Mg₂ZnP₂ [P2/m]; r2SCAN; net magnetic moment μ: 0.00 Bohr magnetons per atom
ZrPdSb [P63mc]; r2SCAN; net magnetic moment μ: 0.00 Bohr magnetons per atom
cubic double perovskite Pb₂ScTaO₆; r²SCAN+rVV10; net magnetic moment μ: 0.00 Bohr magnetons per atom
Na2PtH6 [Fm-3m]; r2SCAN; net magnetic moment μ: 0.00 Bohr magnetons per atom
HfRuSi [P-62m]; r2SCAN; net magnetic moment μ: 0.00 Bohr magnetons per atom
K₃BaMgSi [Pmmn]; r2SCAN; net magnetic moment μ: 0.00 Bohr magnetons per atom
vacancy-ordered double perovskite Cs₂ZrCl₆; r2SCAN; net magnetic moment μ: 0.00 Bohr magnetons per atom
Bi₂CdSnO₆ [R3]; r2SCAN; net magnetic moment μ: 0.00 Bohr magnetons per atom
Pd10Pt12Cu5 [F-43m]; PBEsol; net magnetic moment μ: 0.00 Bohr magnetons per atom
Cd2SiO4 [Fddd]; r2SCAN; net magnetic moment μ: 0.00 Bohr magnetons per atom
CsGaSbBr₇ [Cmc2₁]; r²SCAN+rVV10; net magnetic moment μ: 0.00 Bohr magnetons per atom
KNa₂PO₄ [P2₁/m]; r²SCAN+rVV10; net magnetic moment μ: 0.00 Bohr magnetons per atom
RbNi₃Se₄ [P6/mmm]; r2SCAN; net magnetic moment μ: 0.00 Bohr magnetons per atom
TcRh₃ [P3̄m1]; r2SCAN; net magnetic moment μ: 0.00 Bohr magnetons per atom
RbVB₂O₆ [Cc]; LDA; net magnetic moment μ: 0.00 Bohr magnetons per atom
Cs₃PtH [Pm3̄m]; r²SCAN+rVV10; net magnetic moment μ: 0.00 Bohr magnetons per atom
PdGe₂Se₂S₂ [P2/m]; r²SCAN+rVV10; net magnetic moment μ: 0.00 Bohr magnetons per atom
SrInO(OH)₃ [P1]; PBEsol; net magnetic moment μ: 0.00 Bohr magnetons per atom
YPd₂Cu₃ [P6/mmm]; PBE; net magnetic moment μ: 0.00 Bohr magnetons per atom
Rb₃LuF₆ [P2₁/c]; r2SCAN; net magnetic moment μ: 0.00 Bohr magnetons per atom
Ti₂TaRe [I4/mmm]; BEEF-vdW; net magnetic moment μ: 0.00 Bohr magnetons per atom
LuSc₃Sn₃ [R3c]; r2SCAN; net magnetic moment μ: 0.00 Bohr magnetons per atom
PaPtP [I4₁md]; r2SCAN; net magnetic moment μ: 0.00 Bohr magnetons per atom
Ba₄SbTe₂F₇ [R3m]; HSE06+D3; net magnetic moment μ: 0.00 Bohr magnetons per atom
InBF4 [R3m]; r2SCAN; net magnetic moment μ: 0.00 Bohr magnetons per atom
Pb₅I₂F₈ [R3m]; r²SCAN+rVV10; net magnetic moment μ: 0.00 Bohr magnetons per atom
Be₇SiN₆ [Cm]; r2SCAN; net magnetic moment μ: 0.00 Bohr magnetons per atom
Li₂NiAl [F4̄3m]; r2SCAN; net magnetic moment μ: 0.00 Bohr magnetons per atom
In₄SiS₄ [Cc]; r²SCAN+rVV10; net magnetic moment μ: 0.00 Bohr magnetons per atom
defect chalcopyrite HgAl₂Te₄; r²SCAN+rVV10; net magnetic moment μ: 0.00 Bohr magnetons per atom
LaFe₂P₂ [I4/mmm]; PBE; net magnetic moment μ: 0.00 Bohr magnetons per atom
perovskite CaMoO₃; PBEsol; net magnetic moment μ: 0.00 Bohr magnetons per atom